compound	space group	functional	wavenumber of the lowest-lying optical phonon at the Brillouin zone centre (negative if imaginary) [cm⁻¹]	phonon-limited basal-plane resistivity at 300 K [micro-ohm cm]	phonon-induced electrical resistivity in the c direction at 300 K [micro-ohm cm]	λ	conduction-electron mean free path at 300 K [nm]
Ti$_4$ZnSiC$_2$	P$\bar{6}$m2, #187	PBEsol	95.91	18.09	110.9	0.295	7.631